vacant O site near the interface of orthorhombic-phase HfO₂(100) on amorphous SiO₂, at a depth of 3.0 Å inside the orthorhombic HfO₂, measured from interface 2, with 4 Hf nearest neighbours
functional: HISS
remark: one site in one model; a metastable level in HSE06; the same calculation in HSE06 missed its lab check
thermodynamic transition level (+1/0) with respect to the valence band maximum of orthorhombic HfO₂: 4.70 eV
thermodynamic transition level (0/-1) with respect to the valence band maximum of orthorhombic HfO₂: 6.11 eV
thermodynamic transition level (-1/-2) with respect to the valence band maximum of orthorhombic HfO₂: 5.85 eV